DFT results

Formula	Symmetry	System	Functional	Remark	Result
O3-sodium cobalt oxide	No. 166	(11-20)-oriented surface, 7.2 Å thick film	r²SCAN	doubtful: the run may have ended in a false, metastable or unconverged electronic or spin state	surface energy per unit area 1.98 J m⁻²
Cu4Cd2HfSnS8	No. 38	-	TPSS	doubtful: it includes the strain energy of another functional's geometry	mixing energy relative to Cu2CdSnS4 and Cu2CdHfS4 in the I-42m structure 0.602 meV per atom
TiNbCN	No. 12	Mn incorporated on the Ti sublattice (next to 5 C and 1 N), substitution level 1/12	r2SCAN+rVV10	doubtful: it includes the strain energy of another functional's geometry	energy of substitution 3.00 eV
Mg2Ru2Sn	-	(100)-oriented film, thickness t ≈ 10 Å (ordered-cell indices), Ag substitution at the outermost Mg sites	HSE06	doubtful: the cells may be in different spin or electronic states, so their differences needn't come from the stated change	work function Φ 4.30 eV
Cd2HgO3	No. 44	(0 1 0)-oriented surface, 10.8 Å thick film	HISS+SOC	-	IP 6.82 eV
TiMo3S2Te6	No. 6	vanadium incorporated on the Mo sublattice (next to 2 S and 4 Te), substitution level 1/6	LDA	doubtful: it includes the strain energy of another functional's geometry	energy of substitution -0.10 eV
TaMo3C2N2	P-6m2	-	r²SCAN	-	density of states N(E) averaged over approximately E_F ± 0.4 eV 0.248 states/eV per atom
PdAg5Sn2	No. 156	Li incorporated on the Ag sublattice (site 3 of 5), doped with 20% lithium	LDA	-	density of states N(E) averaged over approximately E_F ± 0.4 eV 0.320 states/eV per atom
Cs2ScCoBr6	No. 164	-	MACE-MPA-0+D3(BJ) (machine-learned potential)	-	cell volume per atom 32.0 Å^3/atom
Cr3Si-type V3Pt	-	Pb incorporated on the vanadium sublattice, substitution level 1/24	MACE-MPA-0 (machine-learned potential)	-	energy of substitution 2.30 eV
BiNiF6	No. 148	Mn incorporated on the Ni sublattice, substitution level 1/4	r²SCAN	-	density of states N(E) averaged over approximately E_F ± 0.4 eV 0.365 states/eV per atom; spin polarization P close to the Fermi level -19.52 %
CaPtAl2	No. 160	(11-20)-oriented surface, 10.8 Å thick film	LDA+SOC	-	work function Φ 4.03 eV
La3AgAl3Ge2	No. 189	-	r2SCAN+SOC	-	density of states N(E) averaged over approximately E_F ± 0.2 eV 0.458 states/eV per atom
TaCrN	No. 157	(10-10)-oriented surface, 8.7 Å thick film	r2SCAN+rVV10	doubtful: the run may have ended in a false, metastable or unconverged electronic or spin state	work function Φ 3.92 eV
HgSbAs	No. 156	Bi incorporated on the Sb sublattice, substitution level 1/9	PBEsol	-	unit cell dimension a 3.972 Å; c lattice constant 5.526 Å; average nearest-neighbor distance at the 6-coordinate dopant site 2.987 Å; ΔV/V (per-atom volumes) 0.758 %
Nb4Co3RuAl2	No. 5	-	HSE06	-	calculated E_gap 0.00 eV